Computed values

Task: estimate the ωB97X-D3(BJ) result for gaseous PtI3⁻ (singlet, anion of: platinum triiodide).
Answer: shortest distance from the central platinum atom to a ligand iodine atom 2.491 angstrom, longest Pt–I distance from the central atom to a ligand 2.549 angstrom, smallest ∠(I–Pt–I) 96 ° and maximum I–Pt–I valence angle 168 °